First-principles data

## N(CH3)2 adsorbed on Al-terminated θ-CuAl2(001), 1.46 nm² surface supercell
RPBE//rev-vdW-DF2 results
remark: not checked against measurements; the surface itself rearranges; may be far too high, as forms that rebuild the surface were set aside
average formation energy per adsorbate at a coverage of 6.8 nm⁻², relative to gas-phase CH4, NH3 and H2: 3.14 eV

## CHC/C54-TiSi2(131) adlayer (Si/Ti-terminated substrate, axes a < b < c), 1.11 nm² surface supercell
RPBE//rev-vdW-DF2 results
remark: not checked against measurements; the surface itself rearranges
mean reaction energy per adsorbate for forming the adlayer from CH4(g) and H2(g), at 6.3 nm⁻²: 3.72 eV
mean reaction energy per adsorbate for forming the adlayer from CH4(g) and H2(g), at 8.1 nm⁻²: 3.95 eV
mean reaction energy per adsorbate for forming the adlayer from CH4(g) and H2(g), at 9.0 nm⁻²: 4.10 eV

## MeCp/Rh(211) adlayer, 1.07 nm² surface supercell
rev-vdW-DF2 results
remark: not checked against measurements; a forced packing, past saturation
mean reaction energy per adsorbate for forming the adlayer from CH4(g) and H2(g), at 3.7 nm⁻²: 5.01 eV
mean reaction energy per adsorbate for forming the adlayer from CH4(g) and H2(g), at 4.7 nm⁻²: 5.65 eV
mean reaction energy per adsorbate for forming the adlayer from CH4(g) and H2(g), at 5.6 nm⁻²: 6.06 eV

## CH2CHCH2 adsorbed on Co/Si-terminated CoSi(100), 1.17 nm² surface supercell
rev-vdW-DF2 results
remark: not checked against measurements
mean reaction energy per adsorbate for forming the adlayer from CH4(g) and H2(g), at 6.8 nm⁻²: 3.08 eV

## adlayer of OH on the Si-terminated (111) surface of CoSi2, 1.12 nm² surface supercell
r²SCAN+rVV10//rev-vdW-DF2 results
remark: not checked against measurements; lies above a mixture of thinner and denser layers in rev-vdW-DF2
mean reaction energy per adsorbate for forming the adlayer from H2O(g) and H2(g), at 3.6 nm⁻²: -1.06 eV

## an adlayer of acac on Ni/Si-terminated NiSi(111), 1.16 nm² cell, acac: acetylacetonate
rev-vdW-DF2 results
remark: not checked against measurements; the surface itself rearranges; a forced packing, past saturation
average formation energy per adsorbate at a coverage of 5.2 nm⁻², relative to gas-phase CH4, H2O and H2: 5.26 eV

## adsorbed OH on the (211) surface of iridium, 1.09 nm² surface supercell
RPBE//rev-vdW-DF2 results
remark: at best metastable in rev-vdW-DF2; lies above a mixture of thinner and denser layers in rev-vdW-DF2
mean reaction energy per adsorbate for forming the adlayer from H2O(g) and H2(g), at 7.3 nm⁻²: 0.15 eV
mean reaction energy per adsorbate for forming the adlayer from H2O(g) and H2(g), at 9.1 nm⁻²: 0.19 eV

## adsorbed NH2 on the (111) surface of molybdenum, 1.2 nm² surface supercell
rev-vdW-DF2 results
mean reaction energy per adsorbate for forming the adlayer from NH3(g) and H2(g), at 13.3 nm⁻²: -0.72 eV
mean reaction energy per adsorbate for forming the adlayer from NH3(g) and H2(g), at 17.5 nm⁻²: -0.40 eV

## an adlayer of NH on Sc/Si-terminated ScSi(010) (axes c < a < b), 1.16 nm² cell
r²SCAN+rVV10//rev-vdW-DF2 results
remark: not checked against measurements; the surface itself rearranges; lies above a mixture of thinner and denser layers in rev-vdW-DF2
mean reaction energy per adsorbate for forming the adlayer from NH3(g) and H2(g), at 5.2 nm⁻²: -0.61 eV

## an adlayer of TiCp on Al-terminated Al3Ti(110), 1.87 nm² cell
RPBE//rev-vdW-DF2 results
remark: not checked against measurements; the program warned about an electronic state
E_f per adsorbate at 1.6 nm⁻² (average, referenced to Ti(s), CH4(g) and H2(g)): 5.06 eV
E_f per adsorbate at 3.7 nm⁻² (average, referenced to Ti(s), CH4(g) and H2(g)): 5.66 eV
E_f per adsorbate at 4.3 nm⁻² (average, referenced to Ti(s), CH4(g) and H2(g)): 5.90 eV

## adsorbed NH2 on the (0001) surface of ruthenium, 1.02 nm² surface supercell
RPBE//rev-vdW-DF2 results
remark: the surface itself rearranges; at best metastable in rev-vdW-DF2; lies above a mixture of thinner and denser layers in rev-vdW-DF2
mean reaction energy per adsorbate for forming the adlayer from NH3(g) and H2(g), at 14.7 nm⁻²: 0.85 eV

## adlayer of SiH3 on the Si-terminated (10-12) surface of TaSi2, 1.53 nm² surface supercell
rev-vdW-DF2 results
remark: not checked against measurements; the surface itself rearranges; at best metastable in rev-vdW-DF2
mean reaction energy per adsorbate for forming the adlayer from SiH4(g) and H2(g), at 9.2 nm⁻²: -0.19 eV

## Cp/Cu(111), 1.41 nm² surface supercell
rev-vdW-DF2 results
remark: not checked against measurements
mean reaction energy per adsorbate for forming the adlayer from CH4(g) and H2(g), at 0.7 nm⁻²: 5.19 eV
mean reaction energy per adsorbate for forming the adlayer from CH4(g) and H2(g), at 1.4 nm⁻²: 5.23 eV
mean reaction energy per adsorbate for forming the adlayer from CH4(g) and H2(g), at 2.1 nm⁻²: 5.28 eV
mean reaction energy per adsorbate for forming the adlayer from CH4(g) and H2(g), at 2.8 nm⁻²: 5.33 eV
mean reaction energy per adsorbate for forming the adlayer from CH4(g) and H2(g), at 3.5 nm⁻²: 5.67 eV
mean reaction energy per adsorbate for forming the adlayer from CH4(g) and H2(g), at 4.3 nm⁻²: 5.94 eV

## adlayer of SiH on Si-terminated IrSi(011) (axes b < a < c), 1.57 nm² surface supercell
rev-vdW-DF2 results
remark: not checked against measurements
mean reaction energy per adsorbate for forming the adlayer from SiH4(g) and H2(g), at 0.6 nm⁻²: -0.96 eV
mean reaction energy per adsorbate for forming the adlayer from SiH4(g) and H2(g), at 2.5 nm⁻²: -1.27 eV
mean reaction energy per adsorbate for forming the adlayer from SiH4(g) and H2(g), at 5.7 nm⁻²: -1.10 eV
mean reaction energy per adsorbate for forming the adlayer from SiH4(g) and H2(g), at 6.4 nm⁻²: -1.02 eV
mean reaction energy per adsorbate for forming the adlayer from SiH4(g) and H2(g), at 7.6 nm⁻²: -0.88 eV
mean reaction energy per adsorbate for forming the adlayer from SiH4(g) and H2(g), at 12.7 nm⁻²: -0.48 eV

## an adlayer of CHC on Si-terminated tetragonal MoSi2(112), 1.24 nm² cell
r²SCAN+rVV10//rev-vdW-DF2 results
remark: not checked against measurements; the surface itself rearranges; at best metastable in rev-vdW-DF2; a forced packing, past saturation
mean reaction energy per adsorbate for forming the adlayer from CH4(g) and H2(g), at 12.9 nm⁻²: 4.18 eV

## N adatom overlayer on Al/Ni-terminated NiAl(110), 0.94 nm² surface supercell
RPBE//rev-vdW-DF2 results
remark: not checked against measurements; the surface itself rearranges; lies above a mixture of thinner and denser layers in rev-vdW-DF2
E_f per adsorbate at 8.5 nm⁻² (average, referenced to N2(g)): 0.39 eV